Simulation summary

We ran r²SCAN+U on monoclinic NiSc3O6 [No. 14] and found that its net magnetization is 0.0 μB per atom.
We ran r²SCAN+rVV10 on triclinic Au2CSe [No. 1] and found that its crystal density is 10.25 g/cm3, its decomposition energy ΔE_d (compound minus competing phases) is 80 meV atom⁻¹, its cohesive energy is 4.47 eV atom⁻¹ and its total density of states (TDOS) at E_F is 0.12 per eV per atom.
We ran r²SCAN+U on orthorhombic Li2Co2(SO4)3 [No. 60] and found that its volume is 12 Å³/atom.
In the lab, SnSe2 (P-3m1) shows a formation enthalpy of -124.7 kJ/mol (298 K). We ran r²SCAN+rVV10 on SnSe2 [Ibam] (no spin) and found that its formation energy from the elements is -0.3 eV atom⁻¹.
We ran r²SCAN+rVV10 on monoclinic AgCdGaTe3 [No. 8] and found that its B_0 is 46 GPa.
We ran PET-MAD, harmonic, on a structure that the potential relaxed and DFT didn't on orthorhombic Ag5BiSeS3 [No. 36] and found that its lowest Γ-point optical phonon frequency from a machine-learned potential (negative if imaginary) is 13 cm^-1, its maximum phonon frequency at Γ from a machine-learned interatomic potential (no NAC) is 311 cm^-1, its lowest phonon frequency at cell-doubling wavevectors from a machine-learning potential (negative if imaginary) is -10 cm^-1, its frequency of the most unstable phonon mode with a machine-learned interatomic potential (negative, or 0 if all modes are stable) is -10 cm^-1 and its phonon ω_max (MLIP) is 311 cm^-1.
When monoclinic CaIn2TiO6 [No. 7] is calculated with r2SCAN, the volume is 12 Å³/atom.
When triclinic In2GeS5 [No. 2] is calculated with r²SCAN+rVV10, the crystal density is 4.33 g/cm3, the decomposition energy ΔE_d (compound minus competing phases) is 49 meV atom⁻¹ and the cohesive energy is 3.68 eV atom⁻¹.
We ran r2SCAN on tetragonal BaFe2P4 [No. 139] and found that its B_0 is 63 GPa.
When CuHgS4 [P-4] is calculated with r²SCAN+rVV10, the formation energy from the elements is -0.1 eV atom⁻¹.
We ran r2SCAN on tetragonal RaBiO3 [No. 87] and found that its crystal density is 9.38 g/cm3, its decomposition energy ΔE_d (compound minus competing phases) is -29 meV atom⁻¹ and its cohesive energy is 4.39 eV atom⁻¹.
We ran r²SCAN+D4 on Bi4GeSe4 [P-3m1] and found that its formation energy from the elements is -0.3 eV atom⁻¹.
We ran r2SCAN on rhombohedral LaRhH6 [No. 166] (spin-unpolarized) and found that its formation energy from the elements is -0.5 eV atom⁻¹.
We ran r2SCAN on tetragonal LuCo2Zn4 [No. 139] and found that its volume is 14 Å³/atom.
We ran r2SCAN on monoclinic ZrNiCu2 [No. 14] and found that its crystal density is 8.36 g/cm3, its decomposition energy ΔE_d (compound minus competing phases) is 6 meV atom⁻¹, its cohesive energy is 4.80 eV atom⁻¹ and its total density of states (TDOS) at E_F is 0.53 per eV per atom.
We ran r2SCAN on monoclinic MgB2C6 [No. 14] and found that its crystal density is 2.24 g/cm3 and its cohesive energy is 6.72 eV atom⁻¹.